Simulation summary

We ran r2SCAN on Hf6FeSn2 (space group P-62m, No. 189) and found that its states at the Fermi level is 0.73 per eV per atom.
When K2Zn2BiAs (space group P-6m2, No. 187) is calculated with r2SCAN+rVV10, the states at the Fermi level is 0.042 per eV per atom.
When YMg2Ag3 (space group P4/mmm) is calculated with r2SCAN, the states at the Fermi level is 0.42 per eV per atom.
When Ti8FeCu3 (space group P4/mmm, No. 123) is calculated with r2SCAN, the states at the Fermi level is 0.56 per eV per atom.
We ran r2SCAN on Ca4ScHf3As8 (space group R-3m) and found that its states at the Fermi level is 0.17 per eV per atom.
We ran r2SCAN on Ca3GaAlGe2 (space group Imm2, No. 44) and found that its states at the Fermi level is 0.24 per eV per atom.
When Sc5Co2Cu (space group I4/mcm, No. 140) is calculated with r2SCAN, the states at the Fermi level is 0.83 per eV per atom.
When TiRh6Zn5 (space group Cmmm, No. 65) is calculated with r2SCAN, the states at the Fermi level is 0.35 per eV per atom.
We ran r2SCAN on Ti2MoSn (space group P4/mmm, No. 123) and found that its states at the Fermi level is 0.56 per eV per atom.
When Sr2MgNbO6 (space group Fm-3m, No. 225) is calculated with r2SCAN, the states at the Fermi level is 0.32 per eV per atom.
We ran r2SCAN+rVV10 on Ba6AsSe2Cl3 (space group C2/m) and found that its states at the Fermi level is 0.32 per eV per atom.
When La2MnVS6 (space group P21/c, No. 14) is calculated with r2SCAN, the states at the Fermi level is 0.068 per eV per atom.
When MnZr2N3 (space group Immm, No. 71) is calculated with r2SCAN, the states at the Fermi level is 0.28 per eV per atom.
When Sc12Co6Cu (space group Im-3) is calculated with r2SCAN, the states at the Fermi level is 0.73 per eV per atom.
When HfTi2Pd (space group P4mm) is calculated with r2SCAN, the states at the Fermi level is 0.91 per eV per atom.
When CaScPd2Al4 (space group Amm2, No. 38) is calculated with r2SCAN, the states at the Fermi level is 0.50 per eV per atom.
When La3AgAl3 (space group C2/m, No. 12) is calculated with r2SCAN, the states at the Fermi level is 0.63 per eV per atom.
We ran r2SCAN on BiCoSe2 (space group R-3m, No. 166) and found that its states at the Fermi level is 0.16 per eV per atom.
When Gd4RhCd (space group F-43m, No. 216) is calculated with r2SCAN, the states at the Fermi level is 0.55 per eV per atom.
When NiPt9Ga2 (space group P4/mmm, No. 123) is calculated with r2SCAN, the states at the Fermi level is 0.86 per eV per atom.
We ran r2SCAN on SrMgAg2Sn2 (space group P-3m1, No. 164) and found that its states at the Fermi level is 0.42 per eV per atom.
When Ca4Pd3 (space group R-3m, No. 166) is calculated with r2SCAN, the states at the Fermi level is 0.44 per eV per atom.
When Ca3Pd7Ga4 (space group C2/m, No. 12) is calculated with r2SCAN, the states at the Fermi level is 0.27 per eV per atom.
We ran r2SCAN on Zr2Mo3Co (space group R-3m) and found that its states at the Fermi level is 0.80 per eV per atom.
When Pd3Pt2Zn3 (space group Immm, No. 71) is calculated with r2SCAN, the states at the Fermi level is 0.35 per eV per atom.
We ran r2SCAN+rVV10 on Ba2YAg3Bi4 (space group P-4m2) and found that its states at the Fermi level is 0.40 per eV per atom.
We ran r2SCAN on Mg5PdCu4 (space group P4/mmm) and found that its states at the Fermi level is 0.31 per eV per atom.
When Hf2RhPd5 (space group Pbam, No. 55) is calculated with r2SCAN, the states at the Fermi level is 0.42 per eV per atom.
When Mg16Al13 (space group R3m, No. 160) is calculated with r2SCAN, the states at the Fermi level is 0.33 per eV per atom.
When Ca2NiPd2 (space group Immm, No. 71) is calculated with r2SCAN, the states at the Fermi level is 0.37 per eV per atom.
We ran r2SCAN on Ta2VMn3 (space group P63/mmc, No. 194) and found that its states at the Fermi level is 0.85 per eV per atom.
When W2Co21B6 (space group Fm-3m) is calculated with r2SCAN, the states at the Fermi level is 0.76 per eV per atom.